a learned potential, quasi-harmonic to first order, on a structure that the potential relaxed and DFT didn't run on TaTi7C8 (Fm-3m, no. 225) finished: αc (300 K, MLIP) = 5.3 ×10⁻⁶ K⁻¹
HSE06 run on CuZr3N (Cmcm, no. 63) finished: calculated band-gap energy = 0.00 eV
r²SCAN run on SnPtLa3 (Pnma, no. 62), (001)-oriented surface finished: vacuum work function = 2.38 eV
r2SCAN+rVV10 run on BiPd2Sb (P-6m2, no. 187), (11-20)-oriented surface finished: E_surf = 0.97 J/m2
HSE06 run on Na4CuO3 (Cc) (remark: the magnetic order is undecided) finished: site magnetic moment (max.) = 0.66 μ_B, saturation magnetic polarisation Js = 0.10 T, min(E_non-FM) − EFM = 0.0 meV per magnetic atom
r2SCANh run on Nb3Sb2Te5 (I-43m, no. 217) finished: ΔEf = -0.51 eV/atom
r²SCAN run on Cr2Ba3O8 (R-3m, no. 166), (0001)-oriented surface finished: Ead (intact H2, r2SCAN) = -0.09 eV
r²SCAN run on TiHf2N (P6_3/mmc, no. 194) finished: B0 = 157 GPa